First-principles data

Calculations on ordered TiS₂Br₁.₅Cl₀.₅ in P1, triclinic with LDA (remark: doubtful) yield an effective mass of electrons of 2.16 m_0.
Calculations on LaPt₃ in Pm-3m, cubic with SG4 (remark: doubtful) yield an average Fermi velocity of 4.260 10⁵ m/s.
Calculations on ordered Cu₂ZnSi₀.₅Ge₀.₅S₄ in Pm, monoclinic (using the Cu₄Cd₂SiGeS₈ cell parameters) with SevenNet-l3i5 (machine-learned potential) (remark: without LO-TO splitting) yield a top zone-centre optical mode of 446 cm^-1.
With HSE06, we obtain for NbAu₂Ga in Cmmm, orthorhombic a V/N of 17.0 Å³ per atom.
Calculations on LaPtIn3 in I4mm (-2% biaxial strain in the (001) plane) with HSE06 (remark: without LO-TO splitting) yield a top zone-centre optical mode of 190 cm^-1.
With r²SCAN, we obtain for Li₂CdSn in F-43m, cubic a formation enthalpy of -0.36 eV per atom.
Calculations on Al₄Sb₃Se in Pmm2, orthorhombic with r²SCAN yield a formation enthalpy of -0.11 eV per atom.
With r2SCAN+D3(BJ), we obtain for vanadium(V) fluoride (VF₅) in P4/n, tetragonal (under 1.5 GPa pressure) (remark: without LO-TO splitting) a top zone-centre optical mode of 782 cm^-1.
Calculations on TlGaO₂Cl₂ in C2/c, monoclinic with rVV10 yield a bulk modulus B of 36 GPa.
With PBEsol, we obtain for NaPtO₆I in P312, trigonal a calculated band gap of 1.79 eV.
With r²SCAN, we obtain for chalcopyrite cadmium silicon diarsenide a formation enthalpy of -0.20 eV per atom. Experimentally, it has a formation enthalpy of -74.5 kJ/mol.
With SevenNet-0 (machine-learned potential), we obtain for Ba₂N₂H in C2/c, monoclinic ((001) biaxial strain, ε = -2%) a ΔE vs. the undeformed cell of 3.344 meV per atom and an average of the two in-plane principal stresses (tension taken as positive) of -1.233 GPa.